Calculated properties

At the r²SCAN+D4 level, C6H8N2O2 [P21/c, no. 14] (+2.4% equibiaxial strain in (001), other strain components zero) (remark: doubtful: the cell may not be fully relaxed) shows a CBM effective mass of 2.76 mₑ.
At the MS-B86bl level, Cs4Mg2Cd2Sb3As [Fmm2, no. 42] (at 2 gigapascals) shows a CBM effective mass of 0.21 mₑ.
According to rVV10, C7H5NS5 [P-1] (-0.5% uniaxial strain along [100]) has a CBM effective mass of 1.29 mₑ.
According to DFT-r2SCAN, Cd2CrAl3O8 [R-3m, no. 166] has a CBM effective mass of 0.34 mₑ.
According to rVV10, Sn2H2Cl4 [P21/c, no. 14] has a CBM effective mass of 1.38 mₑ.
According to DFT-r2SCAN, LiAgF2 [Pmma, no. 51] has a CBM effective mass of 0.50 mₑ.
At the DFT-r2SCAN level, CaPb4Se5 [I4/m] shows a CBM effective mass of 0.24 mₑ.
At the SOGGA level, MgHg2Zn2Se5 [C2221] (remark: doubtful: the gap is so narrow that the bands may be inverted) shows a CBM effective mass of 0.04 mₑ.
According to DFT-r2SCAN, NaAlSe2 [I-42d, no. 122] (in the unit cell of AgAlSe2) has a CBM effective mass of 0.26 mₑ.
According to mBEEF, Tl2PbBr4 [C2/m] (-1.2% uniaxial strain along [100]) has a CBM effective mass of 0.35 mₑ.
At the DFT-PBEsol level, ordered Ga0.75Al0.25N [P3m1, no. 156] ([0001] axis strained uniaxially by +1.6%) shows a CBM effective mass of 0.20 mₑ.
According to r²SCAN+D4, C12H8N2O4 [P-1, no. 2] (at 1 gigapascals) has a CBM effective mass of 0.94 mₑ.
According to DFT-r2SCAN, In2WO6 [C2/m, no. 12] has a CBM effective mass of 0.32 mₑ.
At the r²SCAN+rVV10 level, CdPbMg2O4 [Pmm2, no. 25] shows a CBM effective mass of 0.48 mₑ.
At the DFT-r2SCAN level, MgHg3Se2Te2 [Cmm2] (remark: doubtful: the gap is so narrow that the bands may be inverted) shows a CBM effective mass of 0.03 mₑ.
According to r²SCAN+D4, InSH [Pm] has a CBM effective mass of 0.33 mₑ.